First-principles data

Q: What does DD-RSH-CAM give for GaBPAs [R3m] ((0001)-plane biaxial strain: +2.4%, cell clamped out of plane)?
A: The calculated smallest direct gap is 1.566 eV.

Q: What does SevenNet-l3i5 (machine-learned potential) give for LiTaO2 [R3m]?
A: The energy of formation is -2.3 eV per atom.